crystal & symmetry & system & method & remark & result & experiment \\
\hline
Al2TiO5 & Pnnm & +2% biaxial strain in the (010) plane & DFT (r2SCAN) & - & calculated E_g^dir 4.139 eV & - \\
YCo₂Ge₂ & I4/mmm, #139 & - & PBEsol+U & - & DOS within ~0.2 eV of E_F 0.649 states/eV per atom & - \\
TiMnO4 & P21/c & - & PBEsol+DMFT & - & max. long-lived d moment (PM state) 2.936 μ_B; instantaneous d-shell moment (maximum over sites) 3.140 μ_B & - \\
Sc₃Pt₂Ga & Immm, #71 & under biaxial strain of -0.5% in the (010) plane & DFT (r2SCAN) & - & maximum distance from Ga to its first-shell neighbors 3.535 Å; ε_zz (z normal to the (010) plane) 0.590 % & - \\
CdSiP₂ chalcopyrite & - & under biaxial strain of +1.5% in the (001) plane & hybrid DFT (HSE06) & - & calculated band gap 1.9 eV & unstrained CdSiP2 (chalcopyrite, I-42d): band gap 2.3 eV \\
NiCu & P3m1, #156 & external pressure of 8 GPa & DFT (LDA) & - & total magnetic moment per atom 0.2 Bohr magnetons per atom & - \\
CdHfF₆ & P4/mmm, #123 & - & SevenNet-0+D3(BJ) (machine-learned potential) & without LO-TO splitting & top zone-centre optical mode 621 1/cm & - \\
Cu3Au-type NbIr₃ & - & - & PBEsol+D3(BJ) & - & DOS within ~0.2 eV of E_F 0.381 states/eV per atom; average electron speed at the Fermi level 6.293 10⁵ m/s; Voigt–Reuss–Hill shear modulus 238.7 GPa; VRH Young's modulus 589.1 GPa; stiffness matrix element C11 603.2 GPa; stiffness matrix element C12 252.3 GPa & - \\